Simulation summary

Within LAK on r2SCAN geometries, an O atom (bonded to 1 Ga and 3 Zn; 3.44 Å from the defect) at interstitial H (charge +1; as a hydroxyl; nearest metals Zn at 2.2 Å, Ga at 2.4 Å, Zn at 2.6 Å, Zn at 2.7 Å and In at 2.7 Å) in a-InGaZnO4 (cooling rate 270 K/ps) (remark: such values missed their lab check; a learned potential made the glass) is found to have a ¹⁷O quadrupole coupling C_Q (eQV_zz/h) of -1.20 MHz.